DFT (r2SCAN) predicts that a Ga atom (bonded to 4 O; 2.34 Å from the defect) at interstitial H (charge +1; as a hydroxyl; nearest metals Ga at 2.3 Å, In at 2.5 Å, Zn at 2.5 Å, In at 2.8 Å and In at 3.4 Å) in a-InGaZnO4 (remark: not checked against measurements; a learned potential made the glass; includes a lasting rearrangement of the glass; without the cell's charged background, about 0.2 eV higher per unit of positive charge; with the core hole its sign may differ) has an initial-state Ga 1s binding-energy shift (relative to its element's mean in the defect-free film) of -0.28 eV and an initial-state Ga 1s binding-energy shift (relative to the same atom without the defect) of -0.10 eV.
DFT (r2SCAN) predicts that a Ga atom (bonded to 4 O; 3.16 Å from the defect) (the lower in shift of 2 such) at an O vacancy with two H 4.2 and 7.2 Å away (charge +2; as one H on metal and a hydroxyl; the missing O was bonded to 3 Ga; the metals nearest to the vacant site are Ga at 1.9 Å, Ga at 2.2 Å, Ga at 2.3 Å, Ga at 3.0 Å and Ga at 3.0 Å) in amorphous In-Ga oxide (In:Ga = 1:5) (remark: not checked against measurements; a learned potential made the glass; without the cell's charged background, about 0.2 eV higher per unit of positive charge; with the core hole its sign may differ) has an initial-state Ga 1s binding-energy shift (relative to its element's mean in the defect-free film) of 0.23 eV and an initial-state Ga 1s binding-energy shift (relative to the same atom without the defect) of 0.15 eV.